Computed values

the reaction CH3CH2OH* → CH3CHOH* + H* on Rh(111) precovered with 9.9 CO per nm², 1.01 nm² cell
functional: optB88-vdW//rev-vdW-DF2
remark: the same calculation in rev-vdW-DF2 missed its lab check on clean surfaces' barriers; the barrier may be too high, as the path starts above the reactants' lowest state; the barrier may be too low, as DFT didn't follow the whole path
activation barrier from the adsorbed reactant: 0.63 eV

reaction Ru(Me-amd)2(CO)2* → Ru(Me-amd)(CO)2* + Me-amd* on Ru(10-11), Me-amd: N,N'-dimethylacetamidinate
functional: RPBE//rev-vdW-DF2
remark: a lower path, on which other bonds change too, may exist
activation barrier from the adsorbed reactant: 0.18 eV
energy of the transition state relative to the gas-phase reactant: -1.11 eV

loss of one H atom from adsorbed CHCHO to the Mo(321) surface, leaving CCHO* and H*
functional: r²SCAN+rVV10//rev-vdW-DF2
remark: the same calculation in rev-vdW-DF2 missed its lab check
activation barrier from the adsorbed reactant: 0.36 eV

the reaction CHCHCCCHCHC* → CCHCHC* + CHCHC* on Ir(211)
functional: rev-vdW-DF2
remark: this method missed its lab check
activation barrier from the adsorbed reactant: 1.21 eV